Simulation summary

Task: estimate the r2SCAN meta-GGA result for V_O with added N near the a-Al₂O₃/a-InGaZnO₄ interface (distance from interface 2 into the amorphous InGaZnO₄: 6.6 Å) (remark: one site in one model; a lower structure may be missing; the defect moves or rebonds away from this site; includes a wider rearrangement of the stack; an unsure charge correction; not checked against measurements).
Answer: ΔE_pass relative to N₂ molecules, EF at mid-gap of a-InGaZnO₄ (negative = exothermic) 0.97 eV and passivation reaction energy at the midgap Fermi level of amorphous InGaZnO₄, NH₃ consumed and 3/2 H₂ formed (negative if exothermic) 1.96 eV

Task: estimate the HISS result for V_O with added N near the a-HfO₂/a-In₃GaZn₂O₈ interface (distance from interface 1 into the amorphous In₃GaZn₂O₈: 0.5 Å) (remark: one site in one model; a lower structure may be missing; the passivant doesn't stay bonded at the defect; includes a wider rearrangement of the stack; not checked against measurements).
Answer: ΔE_pass relative to N₂ molecules, EF at mid-gap of a-In₃GaZn₂O₈ (negative = exothermic) 0.34 eV and passivation reaction energy at the midgap Fermi level of amorphous In₃GaZn₂O₈, NH₃ consumed and 3/2 H₂ formed (negative if exothermic) 1.56 eV

Q: What does HSE06 hybrid DFT give for the oxygen vacancy with an added nitrogen atom near the interface of monoclinic HfO₂(001) deposited on amorphous SiO₂ (interface 1, 2.5 Å deep in the monoclinic HfO₂) (remark: one site in one model; not checked against measurements)?
A: The passivation reaction energy (negative if exothermic) exchanging atoms with N2 molecules (Fermi level at mid-gap of monoclinic HfO2) is -0.55 eV and the passivation reaction energy (negative if exothermic) from NH3, releasing 3/2 H2 (Fermi level at mid-gap of monoclinic HfO2) is 0.56 eV.